Simulation summary

P-1 HfZrO4(001) on I4/mmm WSi2(001) | r²SCAN+rVV10 (remark: an idealized interface; this method failed its lab check) | frozen-ion A/C of the interface: -0.2 m²/F | EOT increase with ions held fixed: -0.1 Å
body-centered cubic Ta(100) with a tetragonal MgF2(100) overlayer | r²SCAN+rVV10 (remark: an idealized interface; this method failed its lab check) | frozen-ion A/C of the interface: -1.7 m²/F | EOT increase with ions held fixed: -0.6 Å
face-centered cubic Au(111) with a cubic La2Hf2O7(110) overlayer | r²SCAN+rVV10 (remark: an idealized interface; this method failed its lab check) | frozen-ion A/C of the interface: 6.4 m²/F | EOT increase with ions held fixed: 2.2 Å
cubic RuAl(100) with a zircon-type ZrSiO4(110) overlayer | r²SCAN+rVV10 (remark: an idealized interface; this method failed its lab check) | frozen-ion A/C of the interface: -0.6 m²/F | EOT increase with ions held fixed: -0.2 Å
P3121 GeO2(10-10) on Fm-3m Pt(111) | r²SCAN+rVV10 (remark: an idealized interface; this method failed its lab check) | frozen-ion A/C of the interface: -2.8 m²/F | EOT increase with ions held fixed: -1.0 Å
R-3c LaAlO3(10-14), distorted by relaxation, on Fm-3m NiSi2(110) | r²SCAN+rVV10 (remark: an idealized interface; this method failed its lab check) | frozen-ion A/C of the interface: 0.2 m²/F | EOT increase with ions held fixed: 0.1 Å
cubic TaN(100) with a tetragonal MgF2(110) overlayer | r²SCAN+rVV10 (remark: an idealized interface; this method failed its lab check) | frozen-ion A/C of the interface: -1.7 m²/F | EOT increase with ions held fixed: -0.6 Å
Pnma YScO3(001) on Pm-3m FeCo(110) | r²SCAN+rVV10 (remark: an idealized interface; this method failed its lab check) | frozen-ion A/C of the interface: -0.2 m²/F | EOT increase with ions held fixed: -0.1 Å